[DFT (r2SCAN)] monoclinic As1 Co1 P1 [P21]: electrons per atom (filled shells, P 3p) = 3.5, band centre from the valence band top (filled shells, P 3p) = -3.90 eV
[DFT (r2SCAN)] tetragonal In1 O1 Y3 [I4/mmm]: reflectance (450 nm) = 40 %, reflectance (550 nm) = 48 %, reflectance (633 nm) = 55 %, reflectance (650 nm) = 55 %
[DFT (r2SCAN)] Fe2Zn5 [P4/mbm]: bulk modulus = 104 GPa
[DFT (r2SCAN)] La2WMoC3 [Cm]: mean Bader charge (La) = 1.44 e, mean Bader charge (W) = 1.09 e, mean Bader charge (Mo) = 0.94 e, mean Bader charge (C) = -1.64 e
[r2SCAN+rVV10 shifted to the HSE06 gap] Na2SrThS4 [P2/m]: refractive index at long wavelengths = 2.17, electronic permittivity = 4.72, refractive index at 589 nm = 2.27, birefringence at long wavelengths = 0.111, birefringence at 589 nm = 0.130, Abbe number = 16
[r2SCAN+U] monoclinic F8 Li2 Ni3 [C2/m]: electrons per atom (filled shells, Ni 3d) = 8.2, band centre from the valence band top (filled shells, Ni 3d) = -1.78 eV, electrons per atom (filled shells, F 2p) = 5.7, band centre from the valence band top (filled shells, F 2p) = -3.12 eV
[DFT (r2SCAN)] hexagonal As4 Mg1 Ni6 [P-6m2]: resistivity times mean free path along worst axis = 17.2 ×10⁻¹⁶ Ω m²
[r2SCAN+rVV10] triclinic Al1 Cl7 Se1 [P1]: hole mass (at 9° from [11−1]) = 20 m_e, hole mass (at 13° from [011]) = 39 m_e
[r2SCAN+rVV10] triclinic Cu1 F12 Ta2 [P-1]: gap slope with pressure = -47.3 meV/GPa, calculated gap slope with log volume = 1.15 eV, calculated least direct gap slope with log volume = 1.14 eV, log moment slope with log volume = 0.02, hydrostatic bulk modulus = 24.4 GPa
[DFT (r2SCAN)] tetragonal Ru5 Si2 Ta1 Zr2 [P4/mbm]: states at Fermi level with spin-orbit coupling = 0.42 per eV per atom, cohesive energy with spin-orbit coupling = 6.61 eV/atom
[r2SCAN+rVV10] monoclinic C6H5Cu2N5 [P21/c]: distance to the next valence band = 0.00 eV
[r2SCAN+rVV10] triclinic Bi2 Br8 Cu1 Rb1 [P-1]: mean Bader basin volume (Rb) = 28.4 Å³, mean Bader basin volume (Bi) = 22.9 Å³, mean Bader basin volume (Cu) = 20.6 Å³, mean Bader basin volume (Br) = 38.9 Å³
[r2SCAN+U] rhombohedral F6 Na4 Ni1 [R-3c]: electron density of states mass = 13 m_e, effective density of conduction states at 300 K = 1.2e+21 per cm³, distance to the next conduction band of its spin = 0.00 eV, distance to the conduction bottom of the other spin = 0.10 eV, hole mass = 6.4 m_e, hole density of states mass = 8.0 m_e
[hybrid DFT (HSE06)] AgBiMo4O14 [I4]: calculated least direct gap = 4.03 eV, calculated band gap with spin-orbit coupling = 3.64 eV, calculated least direct gap with spin-orbit coupling = 3.64 eV
[r2SCAN+rVV10] orthorhombic In2 S4 Sr1 [Cccm]: elastic constant (C11) = 120 GPa, elastic constant (C12) = 19.9 GPa, elastic constant (C13) = 21.4 GPa, elastic constant (C22) = 57.4 GPa, elastic constant (C23) = 21.4 GPa, elastic constant (C33) = 64.9 GPa
[r2SCAN+rVV10 shifted to the HSE06 gap] monoclinic Hg1 Li1 Te2 Tl1 [C2/m]: refractive index at long wavelengths = 3.30, electronic permittivity = 10.9, refractive index at 589 nm = 3.99, birefringence at long wavelengths = 0.656, birefringence at 589 nm = 1.038, onset of direct absorption at 1 per μm = 1.53 eV
[r2SCAN+U+rVV10] orthorhombic Br2 O1 V1 [Immm]: elastic constant (C11) = 386 GPa, elastic constant (C12) = 10.7 GPa, elastic constant (C13) = 8.0 GPa, elastic constant (C22) = 91.3 GPa, elastic constant (C23) = 17.7 GPa, elastic constant (C33) = 30.0 GPa
[r2SCAN+rVV10] monoclinic Pd1 S4 Se2 Ta2 [C2/m]: bulk over shear modulus = 1.83, longitudinal sound speed = 3.34 km/s, transverse sound speed = 1.88 km/s, mean sound speed = 2.09 km/s, Debye temperature = 228 K, minimum lattice thermal conductivity = 0.53 W/(m K)
[r2SCAN shifted to the HSE06 gap+SOC] SrBi2Se4 [R-3m]: calculated onset above band gap = 0.12 eV, onset of direct absorption at 10 per μm = 1.63 eV, direct absorption at 589 nm = 22 per μm, efficiency of an ideal solar cell 0.5 μm thick by direct absorption = 16.5 %
[DFT (r2SCAN)] Hf3Al2N [P4132]: log moment slope with log volume = -1.81, hydrostatic bulk modulus = 159 GPa
[DFT (r2SCAN)] monoclinic Ir2 Ta1 [C2/m]: electrons per atom (filled shells, Ta 5d) = 3.9, band centre from the Fermi level (filled shells, Ta 5d) = -3.71 eV, electrons per atom (filled shells, Ir 5d) = 7.9, band centre from the Fermi level (filled shells, Ir 5d) = -3.64 eV
[r2SCAN+rVV10 shifted to the HSE06 gap] rhombohedral Na1 Se2 Tb1 [R-3m]: refractive index at long wavelengths = 2.36, electronic permittivity = 5.59, refractive index at 589 nm = 2.52, birefringence at long wavelengths = 0.131, birefringence at 589 nm = 0.177, Abbe number = 11
[DFT (r2SCAN)] Ti2C [Pbcn]: resistivity times mean free path along worst axis = 25.6 ×10⁻¹⁶ Ω m²
[DFT (r2SCAN)] V5WMo2 [Pbam]: states at Fermi level with spin-orbit coupling = 0.79 per eV per atom